First-principles data

[HSE06 hybrid DFT] Ti2FeRuAl4 (P-4m2): excess enthalpy over a mechanical mixture of F-43m TiRuAl₂ and F-43m TiFeAl₂ = 1.421 meV per atom